First-principles data

Compound & Symmetry & System & Theory & net magnetization [μB/atom] \\
\hline
FeCo2Ni & C2/m & +1.5% uniaxial strain along [010] & PBE & 1.65 \\
orthorhombic perovskite LaCrO₃ & - & with the lattice vectors of YCrO₃ & PBE & 0.60 \\